Calculated properties

[r2SCAN+rVV10] La4Te3 in I-43d: formation energy = -1.55 eV atom⁻¹
[r2SCAN+rVV10] CaLiAs in P6_3mc: formation energy = -1.22 eV atom⁻¹
[r2SCAN+rVV10] In5Ni3Cs in P6/mmm: formation energy = -0.20 eV atom⁻¹
[r2SCAN] InTe in C2/m: formation energy = -0.47 eV atom⁻¹; vs observed: InTe (I4/mcm): formation enthalpy = -17.2 kcal/mol (298 K)